Within r2SCAN+rVV10, tricarbonyl(trimethylenemethane)ruthenium adsorbed on a full inhibitor layer of butanethiol (bound by BuSH + OH* → C4H9S* + H2O; 3.3 per nm²), less one molecule per cell, on amorphous HfO2 with 6.7 OH/nm² (1.19 nm² of surface per supercell) (remark: one patch of a glass that a learned potential made) is found to have a net Bader charge of the adsorbed molecule of -0.02 e.